the fcc Al Σ13 (510)[001] symmetric tilt GB with Mg at the boundary (0.82 solute atoms per nm²) was studied in RPBE (remark: the same calculation in r2SCAN missed its lab check), where its min. E<sub>seg</sub>, E(most stable segregation site) − E(most stable site in bulk Al) equals -0.53 eV.